{"compound": "Mo1 Pd3", "space_group": "R-3m, rhombohedral", "method": "DFT (r2SCAN)", "calculated band-gap energy [eV]": 0.00}
{"compound": "Nb4VCrC2N4", "space_group": "Cm", "system": "+3% biaxial strain in the (100) plane, other dimensions held", "method": "DFT (r2SCAN)", "remark": "without LO-TO splitting", "highest phonon wavenumber at q = 0 (without LO–TO splitting) [1/cm]": 599}
{"compound": "Zr2PdSi2", "space_group": "Immm", "method": "r2SCAN+rVV10", "ΔEf [eV per atom]": -1.00}
{"compound": "ZnAlSbTe", "space_group": "R3m", "method": "DFT (r2SCAN)", "atomic volume [Å³ per atom]": 29.0}
{"compound": "2H-YCuO2", "space_group": "P63/mmc", "system": "+3.6% shear strain between [11-20] and [1-100]", "method": "DFT (PBEsol)", "remark": "without LO-TO splitting", "highest phonon wavenumber at q = 0 (without LO–TO splitting) [1/cm]": 730}
{"compound": "Lu2AlGaW2O12", "space_group": "P-3", "method": "DFT (PBEsol)", "min. optical phonon freq. at Γ (imag. as negative) [1/cm]": 100.5, "average high-frequency dielectric constant": 4.700, "zero-frequency electronic refractive index (directional average)": 2.168, "optical anisotropy Δn (ne − no)": -0.063}
{"compound": "Au2 In1 Sb1", "space_group": "Pm, monoclinic", "system": "uniaxial strain ε = +1.5% along [010]", "method": "vdW-DF3-opt1", "mean density of states in a window of roughly ±0.2 eV centred on EF [states/eV per atom]": 0.403, "Fermi velocity averaged over the Fermi surface [10⁵ m/s]": 8.997}
{"compound": "ordered Mg0.6Zn0.4O", "space_group": "C2/m, monoclinic", "system": "under biaxial strain of +1.5% in the (010) plane, other dimensions fixed", "method": "DFT (PBEsol)", "total energy per atom referenced to zero strain [meV/atom]": 5.268, "average in-plane stress (σxx + σyy)/2 (tensile > 0) [GPa]": 5.731}
{"compound": "Sc4PTe4", "space_group": "C2/m", "method": "OFR2", "calculated band-gap energy [eV]": 0.00}
{"compound": "Al1 Na1 S2", "space_group": "I-4m2, tetragonal", "method": "PET-MAD-S 1.6 (machine-learned potential)", "second-order elastic constant C11 [GPa]": 130.1, "second-order elastic constant C12 [GPa]": 0.21, "second-order elastic constant C13 [GPa]": 17.43, "second-order elastic constant C33 [GPa]": 94.73, "second-order elastic constant C44 [GPa]": -0.44}
{"compound": "Co2 Ni1 Si2", "space_group": "P3m1, trigonal", "method": "hybrid DFT (HSE06)", "atomic volume [Å³ per atom]": 11.4}
{"compound": "LaHg3Al", "space_group": "I4mm", "method": "DFT (PBEsol)", "ΔEf [eV per atom]": -0.43}
{"compound": "Mg1 S1 Se2 Zn2", "space_group": "I-4m2, tetragonal", "system": "+3% biaxial strain parallel to (100)", "method": "GLLB-SC", "calculated direct band gap [eV]": 2.920}
{"compound": "Mg1 Si2 Y1 Zn1", "space_group": "Pmmm, orthorhombic", "method": "SCAN", "atomic volume [Å³ per atom]": 18.4}
{"compound": "Ag1 Cd2 Ga1 S3 Se1", "space_group": "Cm, monoclinic", "method": "hybrid DFT (HSE06)", "remark": "doubtful: it includes the strain energy of another functional's geometry", "ΔH_mix relative to AgCd2GaS4 (I-42m) and AgCd2GaSe4 (I-42m) [meV/atom]": 3.521}
{"compound": "Bi1 Pb4", "space_group": "P-3m1, trigonal", "method": "DFT (r2SCAN)", "calculated band-gap energy [eV]": 0.00}
{"compound": "Ti2Ag", "space_group": "I4/mmm", "system": "+2% uniaxial strain along [100]", "method": "DFT-LDA", "mean density of states in a window of roughly ±0.2 eV centred on EF [states/eV per atom]": 0.720, "Fermi velocity averaged over the Fermi surface [10⁵ m/s]": 3.277, "total energy per atom referenced to zero strain [meV/atom]": 1.579, "longitudinal stress in uniaxial tension (+) or compression (−) [GPa]": 1.759}
{"compound": "Y2CuGa", "space_group": "Fm-3m", "method": "DFT (PBEsol)", "atomic volume [Å³ per atom]": 21.3}
{"compound": "Ag1 Pd2 Zr1", "space_group": "I4/mmm, tetragonal", "method": "EAM (force field)", "min. optical phonon freq. at Γ (imag. as negative) [1/cm]": 129.7}
{"compound": "Cu1 Ni2 W1", "space_group": "I-4m2, tetragonal", "system": "with the lattice vectors of WPtNi2", "method": "DFT-LDA", "mean density of states in a window of roughly ±0.2 eV centred on EF [states/eV per atom]": 0.985, "Fermi velocity averaged over the Fermi surface [10⁵ m/s]": 2.139, "highest spin moment of any atom [Bohr magnetons]": 0.000}
{"compound": "copper germanium telluride", "space_group": "Imm2, orthorhombic", "method": "PET-OMAD-S (machine-learned potential)", "remark": "without LO-TO splitting", "highest phonon wavenumber at q = 0 (without LO–TO splitting) [1/cm]": 214}
{"compound": "NaLuPo2", "space_group": "R-3m", "method": "PET-MAD-S 1.6 (machine-learned potential)", "min. optical phonon freq. at Γ (imag. as negative) [1/cm]": 69.36}
{"compound": "delta-gallium(II) selenide", "space_group": "P6_3mc, hexagonal", "method": "rVV10", "remark": "without LO-TO splitting", "highest phonon wavenumber at q = 0 (without LO–TO splitting) [1/cm]": 288, "experiment": "GaSe (ε, P-6m2): highest zone-centre phonon 308 cm⁻¹ (298 K, A1' mode, Raman)"}
{"compound": "As1 Ir1 Li1 Sc1", "space_group": "F-43m, cubic", "method": "DFT (r2SCAN)", "crystallographic density Dx [g/cm³]": 8.865, "mean nearest-neighbour distance [Å]": 2.687, "lattice parameter a [Å]": 6.206, "As-site bond length averaged over the 8 nearest neighbours [Å]": 2.687}